First-principles data

| formula | system | functional | resulting in-plane strain in the transverse direction [%] |
|---|---|---|---|
| WNbS3Se | 2D sheet, uniaxial strain ε_yy = -1.5%, y in-plane and ⊥ shortest lattice vector | DFT-PBE | 0.398 |